{"compound": "cleavage of the Si–N bond in the cluster model Si(OSiH3)2(NH2)–NHSiH3 of silicon oxynitride by HF with H3PO4 in water", "system": "3 further explicit waters, etchant at 1 mol/L, its parts already together, associative path", "method": "r²SCAN-D4/SMD//B3LYP-D4", "remark": "this method missed its lab check; in ωB97M-V/SMD it lies below a neighboring minimum, so is no barrier from that side", "Gibbs free energy of TS6 relative to separated reactants (H transfer, 25 °C) [kJ mol⁻¹]": -49.4}
{"compound": "cleavage of the Si–O bond by aqueous OH⁻ in the SiF3-OSi(OH)3 cluster model of SiO2", "system": "6 further explicit waters, etchant at 1 mol/L, associative path", "method": "ωB97M-V/SMD//B3LYP-D4", "remark": "this method missed its lab check; no saddle was found, so a constrained structure stands in for it; in ωB97M-V/SMD it lies below a neighboring minimum, so is no barrier from that side", "ΔG(isolated reactants → TS6) at 25 °C with the Si-O bond breaking in TS6 [kJ mol⁻¹]": -50.7}